First-principles data

Compound  Symmetry  Case  Functional  Remark  Result  measured
Ga  Cmce  +2% uniaxial strain along [010], other dimensions held  LDA  -  density of states within about 0.2 eV of the Fermi level 0.204 states/eV per atom; mean Fermi velocity 8.216 10⁵ m/s; energy relative to the unstrained cell 3.085 meV/atom; uniaxial stress, positive in tension 2.663 GPa  -
Tl5Bi3  I4/mcm  -0.75% uniaxial strain along [100]  LDA  -  lattice constant c 13.93 Å; density 11.75 g/cm³; mean distance to the nearest neighbour 3.232 Å; shortest distance from Tl to its first shell of neighbours 3.160 Å; longest distance from Tl to its first shell of neighbours 3.873 Å; mean transverse strain 0.352 %  -
Ti3Al4  C2/m  -  r2SCAN  -  density of states within about 0.2 eV of the Fermi level 0.647 states/eV per atom  -
AlInGa2S6  R3  -  LDA  -  mean electron effective mass 0.12 m_e  -
MgCdW2O8  P2  +2.4% uniaxial strain along [001]  r2SCAN  doubtful  mean electron effective mass 2.88 m_e  -
CdSnO2  P21/m  -  MACE-MPA-0 (machine-learned potential)  doubtful: it includes the strain energy of another functional's geometry  formation energy -1.23 eV/atom  -
1T-NiTe2  -  -  LDA  without LO-TO splitting  highest zone-center phonon frequency 227 cm-1  -
GaAlS3  Cm  -  PBEsol  -  volume 18.8 Å³/atom  -
W2S3Se  P21/m  -  LDA  -  computed smallest direct gap 1.417 eV  -
BaSr2Sn3O9  Cmmm  -  PBE  -  formation energy -2.18 eV/atom  -
BaAlPO3F2  P-62c  on the lattice of BaAlBO3F2  revPBE  -  computed band gap 0.00 eV  -
luzonite-type Ga3AlAs4  -  +2.4% biaxial strain in the (001) plane  GW (G₀W₀@PBE)  -  computed band gap 1.17 eV  Ga0.75Al0.25As (alloy, F-43m): band gap = 1.81 eV (film, 300 K, direct, reflectivity)